Simulation summary

Formula & Space group & System & Theory & Remark & Result \\
\hline
nitrogen on the oxygen site with added fluorine near the interface of a-SiO₂ on a-InGaZnO₄ & - & z = 6.5 Å into amorphous InGaZnO₄, with z = 0 at interface 1 & HISS & one site in one model; shallow levels aren't counted; includes a wider rearrangement of the stack; its depth differs with its charge & equilibrium trap charge state with E_F at E_v of a-InGaZnO₄ 6 e; stable charge state with the Fermi level at the conduction band minimum of a-InGaZnO₄ -2 e \\
diamond-cubic Ge & Fd-3m & Ag on Ge's site, at the measured lattice, charge -2, spin 1/2, about Cs symmetry, nucleus: Ge with 4 Ge at 2.44 to 2.46 Å, 2.44 Å from the atom with the most spin, mean of 2 alike & PBEsol on HSE06 geometries & probably depends on the cell's size; sensitive to the k-mesh & integrated spin magnetization in the atom's Voronoi volume 0.028 electrons \\
ordered AlSb₀.₁₂₅As₀.₈₇₅ & F4̄3m & Ruᵢ defect, chemically ordered alloy & DD-RSH-CAM & a lower state may be missing; this method missed its lab check & minimum stable charge state 0.00 e \\
gaseous [AlMe2Cl]2 & - & name: chlorodimethylaluminium dimer & G0W0@ωB97X-D3(BJ)//ωB97X-D3(BJ) & not checked against measurements & E_B of occupied level 2 (numbered from the HOMO, degenerate levels grouped) 10.4 eV; E_B of occupied level 3 (numbered from the HOMO, degenerate levels grouped) 11.2 eV; E_B of occupied level 4 (numbered from the HOMO, degenerate levels grouped) 11.9 eV; E_B of occupied level 5 (numbered from the HOMO, degenerate levels grouped) 12.4 eV; E_B of occupied level 6 (numbered from the HOMO, degenerate levels grouped) 12.8 eV; E_B of occupied level 7 (numbered from the HOMO, degenerate levels grouped) 13.3 eV \\
[WO(C₄H₄O₆)(OH)(H₂O)] in aqueous solution & - & distorted square pyramidal, doublet, ligand bound by 1 alcohol O and 1 carboxyl O, protonated at alcohol O and carboxyl O; ligand, in any protonation state: L-tartrate & ωB97M-V/SMD//B3LYP-D4 with no outer waters & - & ε_HOMO -8.319 eV; LUMO eigenvalue (state may have diffuse character) 0.182 eV; ΔG_solv (implicit solvent) -216.3 kJ mol⁻¹; net dipole moment 16.72 D \\
pristine Si-O bond near the interface of a HfO₂/SiO₂ stack on the Si(110) substrate & - & 1.0 Å into the amorphous SiO2 from interface 1, the upper (110) face of Si against SiO2, total charge 0, reaction: among the atoms of Si-O + HF, a step that breaks O-H and F-H and forms O-H, Si-F, O-Hf and Si-F & r²SCAN & one path at one site in one model; a more direct path may be much lower; only H's modes are counted, with one too many at the saddle; not checked against measurements & zero-point energy contribution to the forward reaction barrier for hydrogen (¹H) -0.051 eV; zero-point vibrational energy (ZPVE) correction to the forward barrier height, deuterium case -0.036 eV; ΔZPE‡_rev (H) -0.118 eV; zero-point correction to the reverse barrier with deuterium -0.084 eV; reaction ZPE change, products minus reactants, with ¹H 0.067 eV; zero-point energy correction to the reaction energy, with deuterium 0.048 eV \\
short-circuited TiN(111)/Al₀.₆₇Sc₀.₃₃N(0001)/TiN(111) capacitor with a wurtzite film and Ti-terminated electrodes & - & 8 cation planes thick, ordered alloy with zigzag chains of the rarer cation, rock-salt TiN strained to fit the film, single domain, with Mg in place of all the outermost cations at its top interface, polarized toward the top interface, at the interface that the polarization points away from & r2SCAN+rVV10 & not checked against measurements; the electrode is strained by up to 5.6%; an interface reacted & number of contacts per unit area between film N and electrode Ti atoms 25.3 per nm²; length of the shortest contact between nitrogen in the film and titanium in the electrode 2.24 Å; average N(film)–Ti(electrode) contact distance 2.30 Å; number of contacts per unit area between film Al and electrode Ti atoms 14.5 per nm²; length of the shortest contact between aluminum in the film and titanium in the electrode 2.63 Å; average Al(film)–Ti(electrode) contact distance 2.87 Å \\
zinc blende Si₀.₅Ge₀.₅ & - & Ag_Si defect, an ordered alloy, charge -1, spin 1, about C3v symmetry, nucleus: Ge with 3 Si at 2.36 to 2.39 Å and 1 Ag at 2.50 Å, 2.5 Å from the atom with the most spin, mean of 3 alike & HSE & the ground state is unsure; the isotropic part lacks core polarization & ⁷³Ge hyperfine principal value A_1 (ordered by increasing magnitude) -26.3 MHz; ⁷³Ge principal hyperfine coupling constant of intermediate magnitude -26.5 MHz; largest-magnitude principal value of the ⁷³Ge hyperfine tensor -48.0 MHz \\
diamond cubic Si & Fd-3m & Se on Si's site next to interstitial Ni, net spin 1 μB at charge +1 and 0 μB at charge 0 & HISS & such barriers missed their lab check, and real ones can be far lower & Marcus barrier height for electron trapping at the defect with charge +1 0.31 eV \\
reaction Hf(CH3O)(MeCp)2(CH3)(NH3)* → Hf(CH3O)(MeCp)2(CH3)(NH2)* + H* on Hf/N-terminated HfN(100) & - & - & optB88-vdW//rev-vdW-DF2 & this method puts whole depositions too far uphill & surface reaction energy ΔE, each adsorbate in its own cell -0.33 eV \\
amorphous In-Zn mixed oxide with a molar In-to-Zn ratio of 1:5 & - & O atom (bonded to 1 In and 3 Zn; 3.81 Å from the defect) at interstitial H (charge +1; as a hydroxyl; nearest metals In at 2.5 Å, Zn at 2.5 Å, Zn at 2.6 Å, Zn at 2.8 Å and Zn at 2.8 Å) & r²SCAN & such values missed their lab check; a learned potential made the glass; includes a lasting rearrangement of the glass & C_Q (e²qQ/h) of ¹⁷O 1.93 MHz; asymmetry parameter η of the electric field gradient tensor 0.38 \\
gas-phase dissociative ionization e⁻ + NbCl5(PMe3) → NbCl5⁺ + PMe3 + 2 e⁻ & - & - & PBE0-D3(BJ)//ωB97X-D3(BJ) & not checked against measurements & thermodynamic threshold (T = 0 K) 11.44 eV \\
In3 on θ-TaN(0001) terminated by a full NH layer in place of the next N & - & lowest-energy geometry found, no chemical reaction with the support & GGA-PBEsol & the same calculation in r2SCAN+rVV10 missed its lab check; an idealized termination & binding energy per atom relative to isolated adatoms (positive = bound) -0.17 eV; energy to remove one atom from the cluster as an isolated adatom -0.27 eV; cohesive energy per atom of the adsorbed cluster, including its bonding to the surface, vs. free atoms (positive = bound) 1.84 eV \\
monoclinic Ga₂O₃ & - & S_O–V_Ga, Ga site with 4 O neighbours at a mean 1.84 Å and O site with 3 Ga neighbours at a mean 1.87 Å, magnetic moment 1 μ_B at q = +2 and 0 μ_B at q = +1, metastable configuration at q = +1 & r²SCAN & it has rearranged away from the named sites; one charge is never the lowest (negative U); the same atoms are lower as another defect & configuration coordinate displacement ΔQ for the +2/+1 transition 4.28 amu^½ Å; maximum ionic displacement between the +2 and +1 charge states 0.33 Å \\
Mg_3 adsorbed on the (2×1) O/Mo(110) surface with 0.50 ML O in triply coordinated sites & - & lowest energy found, reactions with the surface allowed & r2SCAN+rVV10 & this method missed its lab check; it reacts with the surface, and a lower structure may well be missing & binding energy per atom relative to isolated adatoms (positive = bound) 0.33 eV; formation energy per atom with respect to bulk metal -0.72 eV; cohesive energy per atom of the adsorbed cluster, including its bonding to the surface, vs. free atoms (positive = bound) 2.54 eV \\
an extra Ga atom in amorphous TaB2 & - & relaxed from the largest voids, mean over sites & PBEsol on r2SCAN geometries & the same calculation in r2SCAN missed its lab check; a learned potential made the glass; other atoms move most in some hops; single hops understate the barrier to diffusion & lowest hopping barrier (single jump) 2.53 eV \\
amorphous Ga-Zn mixed oxide with a molar Ga-to-Zn ratio of 5:1 & - & O atom (neighbours Ga at 1.84 Å (which has 4 O), Ga at 1.89 Å (5 O), Zn at 2.02 Å (5 O)), quenched sample no. 8, free of defects, convolved with a 1 eV broadening function, energies calibrated on the observed peak of ZnO & r2SCAN with half a core hole & not checked against measurements; a learned potential made the glass & O K-edge XAS peak cross-section (1st of 2 peaks) 1.19 Mb; O K-edge absorption cross section at the 2nd of 2 peaks 1.32 Mb \\
TS2 structure on the Mo–O cleavage pathway of MoO₂(OH)-OMoO₂OH (a molecular model of MoO₃) reacting with H₃PO₄ in water & - & 2 further explicit waters, etchant at 1 mol/L, a path on which the metal first binds the new group; at this point: H transfer & B3LYP-D4/C-PCM & - & r(Mo–O_leaving) 2.276 Å; absolute value of the imaginary frequency 254 cm^-1 \\
m-HfO₂ & - & Nb_Hf–Fᵢ, energetically preferred configuration in each charge state & r²SCAN & not checked against measurements & lowest principal elastic dipole moment at charge 0 (positive sign: defect expands the lattice) -5.5 eV; intermediate principal elastic dipole component, charge 0 (sign convention: positive = expansive) 0.3 eV; highest principal component of the elastic dipole tensor, P_max (charge state 0, positive for expansion of the host) 4.3 eV \\
amorphous 2:1:3 indium-gallium-zinc oxide & - & Zn atom (bonded to 5 O at 2.00 to 2.14 Å), defect-free quenched configuration #7 & LAK on r2SCAN geometries & such values missed their lab check; a learned potential made the glass & electric quadrupole interaction constant C_Q(⁶⁷Zn) 7.8 MHz \\
product complex of the gas-phase protolysis Rh(CH2CHCHCH2)Cp + HI → Rh(CH2CHCHCH2)I + CpH & - & multiplicity: singlet & ωB97M-V//ωB97X-D3(BJ) & not checked against measurements & enthalpy minus the summed enthalpies of the isolated reactants, all at 298 K -44.4 kJ mol⁻¹ \\
β-Ga₂O₃ (C2/m) with 4.17% P occupancy of the Ga sublattice (N_P = 1.6×10²¹ cm⁻³) & - & dopants: neutral and periodic, site neighbors: 4 O, lattice: undoped r2SCAN, site symmetry: m, SOC: off & LAK on r2SCAN geometries & not checked against measurements; another form is close in energy, and other methods may prefer it; the conduction band edge is ill-defined & change in energy on doping of the lowest level arising from the conduction band edge splitting -1.039 eV; spectral weight of the lowest level of the split conduction band edge 39 %; change in energy on doping of the second-lowest level arising from the conduction band edge splitting 0.465 eV; spectral weight carried by the second-lowest level arising from the conduction-band-edge splitting 58 % \\
Hf(NMe2)4 adsorbed on bare 4H-SiC(11-20) & - & coverage 0.93 per nm², intact & r2SCAN+rVV10 & partly dissociated, with a bond stretched by over 18% & E_def(surface) 1.19 eV; E_def(adsorbate) 3.77 eV; interaction energy (E_int) of the distorted fragments, adsorbate and surface -10.49 eV; non-local dispersion part of the adsorption energy -1.19 eV \\
gaseous Ru(OMe)3 & - & name: trimethoxoruthenium & G0W0@ωB97X-D3(BJ)//ωB97X-D3(BJ) & not checked against measurements & E_B of occupied level 13 (numbered from the HOMO, degenerate levels grouped) 15.8 eV; E_B of occupied level 14 (numbered from the HOMO, degenerate levels grouped) 21.9 eV; E_B of occupied level 15 (numbered from the HOMO, degenerate levels grouped) 30.2 eV \\